First-principles data

formula, symmetry, case, functional, remark, surface energy [J/m2]
Sc2InN, P63/mmc, "(10-10) surface, 14.0 Å film", BEEF-vdW, doubtful: it includes the strain energy of another functional's geometry, 1.58